Calculated properties

With r2SCAN, we obtain for the S_{O} defect in dolomite-type CaCoC2O6 (1 in 24) a total spin moment m_s of the cell of 12 Bohr magnetons and a largest local spin magnetic moment μ_spin of 2.672 Bohr magnetons.
Calculations on the As_{S} defect (next to 1 Mn and 2 Ti) in TiMnS4 [P2/m, monoclinic] (1 in 24) with HSE06 yield a total spin moment m_s of the cell of 17.02 Bohr magnetons and a largest local spin magnetic moment μ_spin of 3.390 Bohr magnetons.